Computed values

Q: What does PBEsol give for the band of the Hf-N stretch of N bonded to two C and Hf (mixed with the rock of CH3 bonded to C; the higher in wavenumber of 2 such; one mode per cell) at the reacting site before the step O-H* + O-Hf(NEtMe)3* → (O)2Hf(NEtMe)2* + HNEtMe (earlier: Hf(NEtMe)4 binds at O-H and loses NEtMe as HNEtMe) on a-SiO2 with 4.1 surface OH sites per nm² (cell area 1.5 nm²) (remark: not checked against measurements; one small patch, and a learned potential made the glass)?
A: The IR intensity per cell with the field normal to the surface is 15 km/mol.

Q: What does PBEsol give for the band of the antisymmetric C-H stretch of CH3 bonded to Si (6 modes per cell) at the reacting site after the step Si-H* + SiMe3Cl → Si-SiMe3* + HCl on hydrogen-terminated silicon (100)-(2×1) with one hydrogen atom at each end of every dimer (cell area 1.2 nm²) (remark: not checked against measurements; the product may have lower forms)?
A: The IR intensity per cell with the field normal to the surface is 7.3 km/mol.